Calculated properties

AM05 predicts that ordered K$_{0.5}$Na$_{1.5}$Te [P-4m2] has a Voigt–Reuss–Hill shear modulus of 9.16 GPa, a Hill Young's modulus E$_H$ of 23.71 GPa, a stiffness matrix element C11 of 32.01 GPa, a stiffness matrix element C12 of 13.00 GPa and a stiffness matrix element C13 of 12.33 GPa.
SevenNet-l3i5 (machine-learned potential) predicts that W$_3$MoTa [I4mm] has a Voigt–Reuss–Hill shear modulus of 68.92 GPa, a Hill Young's modulus E$_H$ of 191.0 GPa, a stiffness matrix element C11 of 373.0 GPa, a stiffness matrix element C12 of 231.3 GPa, a stiffness matrix element C13 of 233.4 GPa and a stiffness matrix element C33 of 364.5 GPa.